Simulation summary

Calculations on Ti<sub>2</sub>NbTa<sub>2</sub>C<sub>5</sub> (R-3m, No. 166) with HSEsol yield a density of states within about 0.4 eV of the Fermi energy of 0.236 states/eV per atom.
Calculations on Si substituting for Al in RuNiGaAl (Pmmm) (1 in 8) with hybrid DFT (HSE06) yield a density of states within about 0.4 eV of the Fermi energy of 0.220 states/eV per atom.
With DFT (PBEsol), we obtain for Ba2SrPbO5 (P-42m) a heat of formation of -2.07 eV atom⁻¹.
Calculations on neutral Vac<sub>Mg</sub> in MgFe<sub>2</sub> (P6<sub>3</sub>/mmc, No. 194) (36 atoms per supercell) with DFT (PBEsol) yield a density of states within about 0.4 eV of the Fermi energy of 1.025 states/eV per atom, a spin polarization near the Fermi level of -10.21 %, a total spin magnetic moment of the cell of 39.48 Bohr magnetons and a maximum atom-resolved spin moment of 1.837 Bohr magnetons.
With rVV10, we obtain for P<sub>Se</sub> (site 1 of 5) in HfSSe (P1, No. 1) (site fraction 1/10) a ΔE<sub>sub</sub> of 1.84 eV.
With r²SCAN+D3(BJ), we obtain for a HfSi<sub>2</sub>C<sub>3</sub>(100) slab (Imm2, No. 44) (8.0 Å thick layer) an EA of 3.44 eV.
With SevenNet-l3i5 (machine-learned potential), we obtain for neutral Ta<sub>i</sub> in Ba<sub>3</sub>TaSn<sub>2</sub>O<sub>9</sub> (P4/mmm, No. 123) (30-atom supercell, elemental reference states) a formation energy of 3.89 eV.
Calculations on TiIrSi (Pnma, No. 62) with DFT (LDA) yield a density of states within about 0.4 eV of the Fermi energy of 0.651 states/eV per atom.
With DFT (LDA), we obtain for a neutral Hf-on-Cu antisite (site 3 of 5) in YHfCu10 (Pmmm) (24-atom cell, from the pure elements) (remark: doubtful: it includes the strain energy of another functional's geometry) a formation energy of 0.26 eV.
With hybrid DFT (HSE06), we obtain for a CaIrO<sub>4</sub>(010) slab (P2<sub>1</sub>/c, No. 14) (5.1 Å thick layer) an EA of 5.07 eV.
Calculations on ordered Sr<sub>0.5</sub>Ca<sub>1.5</sub>AgPd (P-4m2, No. 115) with DFT (r2SCAN) yield a theoretical density of 5.426 g cm⁻³, a mean nearest-neighbour (NN) spacing of 3.126 angstrom, a lattice parameter a of 5.156 angstrom, a lattice constant c of 7.325 angstrom, an average distance d<sub>avg</sub> from Pd to the 14 nearest atoms of 3.373 angstrom and an average distance d<sub>avg</sub> from Ag to the 14 nearest atoms of 3.373 angstrom.
With DFT (r2SCAN), we obtain for N substituting for O (3-fold site) in Na2BiSbO4 (C2) (1 in 16) a calculated largest gap near E<sub>F</sub> of 0.735 eV and a calculated HOMO-LUMO gap of 0.735 eV.
With PET-MAD-S 1.6 (machine-learned potential), we obtain for FrZnI<sub>3</sub> (Cmc2<sub>1</sub>, No. 36) (remark: doubtful: it relaxed to a cell whose proportions differ from the given one's by over 8%) a heat of formation of -1.29 eV atom⁻¹.
Calculations on neutral H<sub>i</sub> in ordered Sn<sub>1.5</sub>Si<sub>2.5</sub>Ge<sub>3</sub>C (P1, No. 1) (32 atoms per supercell) with DFT (r2SCAN) yield a maximum host-atom displacement Δr<sub>max</sub> of 1.249 angstrom.
With DSH, we obtain for Se<sub>Si</sub> in ZnSiO<sub>3</sub> (Ibam, No. 72) (site fraction 1/8) a calculated largest gap near E<sub>F</sub> of 7.177 eV and a calculated HOMO-LUMO gap of 7.177 eV.
With DFT (PBEsol), we obtain for Ru<sub>Fe</sub> in Ti<sub>2</sub>MnFePt<sub>2</sub>Al<sub>2</sub> (P-4m2, No. 115) (site fraction 1/4) a ΔE<sub>sub</sub> of -0.45 eV.
With DFT (r2SCAN), we obtain for an IrRhNi<sub>2</sub>Al<sub>4</sub>(11-20) slab (R-3m, No. 166) (6.2 Å thick layer) a density of states within about 0.2 eV of the Fermi energy of 0.445 states/eV per atom.
Calculations on the (10-10) surface of SrNiCu2 (R-3m) (3.6 Å film) with PBEsol+DMFT yield a maximum long-time d-shell magnetic moment in the paramagnetic phase of 0.501 Bohr magnetons, a largest unscreened (instantaneous) d-shell local moment of 0.954 Bohr magnetons and a mass enhancement factor of 1.914.
With SevenNet-0 (machine-learned potential), we obtain for a NiIn<sub>3</sub>(100) slab (P4<sub>2</sub>/mnm, No. 136) (10.1 Å thick layer) a specific surface energy of 0.56 J m-2.
With DFT (r2SCAN), we obtain for Rb<sub>4</sub>K<sub>2</sub>AsBi (P3m1, No. 156) an energy of mixing ΔE<sub>mix</sub> (reference states: K<sub>6</sub>AsBi and Rb<sub>6</sub>AsBi, both in space group P-6m2) of 12.41 meV atom⁻¹.
With HISS+SOC, we obtain for a Cs<sub>2</sub>TlSb(100) slab (Imm2, No. 44) (11.5 Å thick layer) an EA of 1.74 eV.
Calculations on Te substituting for Bi in K4ZnBi2 (C2221) (1 in 8) with DFT (r2SCAN) yield a ΔE<sub>sub</sub> of -0.65 eV.
Calculations on a neutral Te vacancy in CdGa2Se2Te2 (C2) (35-atom cell) with hybrid DFT (HSE06) (remark: doubtful: the step to a band edge, which was taken from another method's bands, may not hold here) yield a calculated largest gap near E<sub>F</sub> of 1.844 eV and a calculated HOMO-LUMO gap of 1.844 eV.
Calculations on a ScTiSnN(10-10) slab (P6<sub>3</sub>mc, No. 186) (13.7 Å thick layer) with HSEsol yield a calculated energy band gap of 0.00 eV.
With r²SCAN+SOC, we obtain for a SrCuGaN(100) slab (P4/nmm, No. 129) (7.5 Å thick layer) a calculated energy band gap of 0.00 eV.
Calculations on the (101) surface of Ta5W4Zn (P4/mmm) (12.7 Å film) with DFT (PBEsol) yield a work function Φ of 4.05 eV.
Calculations on neutral Ga<sub>In</sub> (site 3 of 5) in In<sub>5</sub>Ga<sub>2</sub>P<sub>5</sub>As<sub>2</sub> (Cm, No. 8) (42 atoms per supercell) with hybrid DFT (HSE06) yield a calculated largest gap near E<sub>F</sub> of 0.908 eV and a calculated HOMO-LUMO gap of 0.908 eV.
Calculations on a (010) film of TaPt2Si3 (about 9 Å thick (on the ordered crystal's own axes), with Hf for the outermost Ta) with WC yield a density of states within about 0.2 eV of the Fermi energy of 0.562 states/eV per atom.
With optB88-vdW, we obtain for neutral B<sub>i</sub> in In<sub>3</sub>S<sub>4</sub> (P-1, No. 2) (In-rich case, periodic cell with 35 atoms) (remark: doubtful: it includes the strain energy of another functional's geometry) a formation energy of 1.54 eV.
With AM05, we obtain for MgAg2TiS4 (I-4) (remark: doubtful) a m<sub>e</sub>* of 1.08 m₀.
With DFT (PBEsol), we obtain for Zr substituting for Sc in ScRh2Pt (P4/mmm) (1 in 8) a density of states within about 0.4 eV of the Fermi energy of 0.855 states/eV per atom.
Calculations on In3GaScAlP6 (C2) with DFT (r2SCAN) yield a m<sub>e</sub>* of 0.41 m₀.